## amorphous SiO₂ with 4.1 OH groups per square nanometer, reaction O-H* + Si2Cl6 → O-Si(SiCl3)Cl2* + HCl (first ligand exchange; SiCl3 = trichlorosilyl), surface supercell of 1.45 nm²
ωB97M-V//r2SCAN+rVV10 results
remark: r2SCAN+rVV10 missed its lab check on barriers; one patch of a glass that a learned potential made
Ea (relative to the adsorbed state): 0.85 eV
ETS relative to separated reactants: 0.01 eV
backward barrier from the adsorbed products: 0.99 eV
overall reaction barrier, maximum energy rise from any state to a subsequent state, including product desorption: 0.86 eV

## Si(100)-(2×1), with one F on each dimer atom, etch step (*Si)SnF3 + HF(g) → *SiH + SnF4(g) (HF breaking the last Sn-Si back bond; once the site has reacted with 2 F2; Sn in place of the reacting Si atom), 1.18 nm² cell
RPBE//r2SCAN+rVV10 results
remark: r2SCAN+rVV10 missed its lab check on barriers
forward barrier from the adsorbed state: 1.78 eV
TS energy relative to isolated reactants: 1.78 eV